Simulation summary

compound & case & functional & remark & result \\
\hline
distorted cubic TaN(100), bare, with adsorbed RuO$_4$ & coverage 0.65 per nm², intact & r²SCAN+rVV10 & partly dissociated, with a bond stretched by over 18%; the thin slab distorts; the surface is metastable, as it has a lower form; a bond of the surface opens & shortest bond from adsorbate Ru to surface N 2.56 Å; shortest bond from adsorbate O to surface Ta 1.81 Å; largest change in Ru-O bond length on adsorption 0.389 Å \\
RuO$_4$ on an a-Si$_3$N$_4$ slab with 4.3 NH$_2$ and 4.3 NH per nm² & coverage 0.86 per nm², intact & r²SCAN+rVV10 & a lower magnetic state wasn't used; one small patch, and a learned potential made the glass; the surface is metastable, as it has a lower form; a bond of the surface opens & shortest bond from adsorbate Ru to surface N 2.36 Å; shortest bond from adsorbate O to surface Si 1.66 Å; shortest bond from adsorbate O to surface N 1.42 Å; shortest hydrogen bond (N-H···O, from the surface's H to the acceptor) 1.97 Å; largest change in Ru-O bond length on adsorption 0.273 Å \\